{"formula": "hexagonal YSi2(10-11) deposited on trigonal CaMg2As2(0001)", "xc": "r2SCAN+rVV10 with HSE06 band edges", "remark": "this method failed a lab check: a barrier's change between two metals on one substrate", "Schottky barrier Φn [eV]": 1.26, "Schottky barrier Φp [eV]": 0.581}
{"formula": "orthorhombic BaAu2P4(001) on an orthorhombic SrTa2O6(100) substrate", "xc": "r2SCAN+rVV10", "shortest interfacial contact distance [Å]": 1.65}
{"formula": "bilayer with MoSTe on top of Bi2Te3", "xc": "r2SCAN+rVV10 with HSE06 band edges", "remark": "unreliable, as it has next to no gap; this method failed a lab check: barrier for holes", "valence band step from MoSTe to Bi2Te3 [eV]": -0.781}
{"formula": "rhombohedral Ge4As2Te7(0001)/cubic GaAs(110), coincidence cell 3", "xc": "r2SCAN+rVV10 with HSE06 band edges", "valence band step from GaAs to Ge4As2Te7 [eV]": 0.495}
{"formula": "C2/m Ga2O3(100) on P3121 Te(10-10)", "xc": "r2SCAN+rVV10", "work of separation (WoS) [J/m²]": 0.333, "shortest interfacial contact distance [Å]": 3.13, "dipole potential step across the interface [eV]": -0.0714}
{"formula": "monoclinic Ba2ZnO3(001)/monoclinic Ga2O3(100)", "xc": "r2SCAN+rVV10 with HSE06 band edges", "valence band step from Ga2O3 to Ba2ZnO3 [eV]": 1.11, "conduction band step from Ga2O3 to Ba2ZnO3 [eV]": 1.41}
{"formula": "orthorhombic Ba5Sb4(001) on a cubic BaS(100) substrate", "xc": "r2SCAN+rVV10", "work of separation (WoS) [J/m²]": 0.502, "shortest interfacial contact distance [Å]": 3.11, "dipole potential step across the interface [eV]": -0.241}
{"formula": "cubic Pt(111) deposited on SiO2(101) (I-42d)", "measured": "Pt on SiO2 (amorphous): Schottky barrier for electrons 4.18 eV (film, 298 K, photoemission)", "xc": "r2SCAN+rVV10 with HSE06 band edges", "remark": "this method failed a lab check: a barrier's change between two metals on one substrate", "Schottky barrier Φn [eV]": 3.99, "Schottky barrier Φp [eV]": 3.84}